Calculated properties

Compound, Space group, Case, Functional, Result, observed
In7P2As5, "R3m, rhombohedral", "neutral vacancy on the As sublattice (site 2 of 5), 42-atom supercell, referenced to the pure elements", MACE-MPA-0 (machine-learned potential), E_f 1.98 eV, -
monoclinic barium bismuthate, "C2/m, monoclinic", -, DFT (r2SCAN), density of electronic states g(E) within roughly 0.4 eV on either side of the Fermi level 0.032 states/eV per atom, -
Fe3Al, Fm-3m, -, DFT (LDA), net magnetization 1.43 μB/atom, saturation moment per atom = 1.3 μB
InGaAlBP4, "Cm, monoclinic", -, PET-MAD-S 1.6+D3(BJ) (machine-learned potential), mean atomic volume 18.9 Å3/atom, -
Ga2Al2AsP3, "Fmm2, orthorhombic", -, SevenNet-l3i5 (machine-learned potential), mean atomic volume 21.4 Å3/atom, -
MgAl2, P-3m1, "(0001) surface, 14.3 Å film", DFT (PBE), work function 4.11 eV, -
In3AsSb2, I-4m2, "(100) surface, 6.9 Å film", PET-OMat-S (machine-learned potential), surface energy γ 0.39 J m⁻², -
HfO2, Pca21, "(100) surface, 10.4 Å film", DFT (PBEsol), ionisation energy 7.19 eV, -
potassium tetrabromopalladate, "P4/mmm, tetragonal", "Pd-site Cu, dopant: Cu, 25%", DFT (PBEsol), cell length a 7.328 Å; lattice parameter c 4.259 Å; average distance from the dopant site to its 4 nearest neighbors 2.409 Å; volumetric strain based on volume per atom -0.269 %, -
ReTe2, Pa-3, "(001) surface, 13.1 Å film", DFT (PBEsol), density of electronic states g(E) within roughly 0.2 eV on either side of the Fermi level 0.613 states/eV per atom, -
α-LiAlO2, R-3m, "(11-20) surface, 7.1 Å film", DFT (PBEsol), ionisation energy 5.72 eV, -
Hf2Zr3N5, "C2/m, monoclinic", "neutral vacancy on the Zr sublattice (site 1 of 2), periodic cell with 30 atoms", DFT (PBEsol), density of electronic states g(E) within roughly 0.4 eV on either side of the Fermi level 0.256 states/eV per atom, -